reduced-density amorphous InGaZnO4 (ρ = 5.24 g cm⁻³), O atom (bonded to 2 In, 1 Ga and 1 Zn; 3.26 Å from the defect) at an O vacancy (charge 0; the missing O was bonded to 1 In, 1 Ga and 1 Zn; nearest metals Ga at 1.5 Å, In at 1.9 Å, Zn at 3.0 Å, Zn at 3.4 Å and Zn at 3.7 Å) | LAK on r2SCAN geometries (remark: such values missed their lab check; a learned potential made the glass) | C_Q (e²qQ/h) of ¹⁷O 2.61 MHz